ZnK3PH2 (R3m, no. 160) | DFT-r2SCAN | volume: 23.5 Å³ per atom
Hg2GeSe4 (I-4, no. 82) | DFT-r2SCAN | energy of formation: -0.29 eV per atom
Be3Ni2Ti (P6/mmm, no. 191), spin-restricted | DFT-r2SCAN | bulk modulus: 169 GPa
Fe6Mn2O11 (P1, no. 1) | r²SCAN+rVV10 | calculated least direct gap: 0.42 eV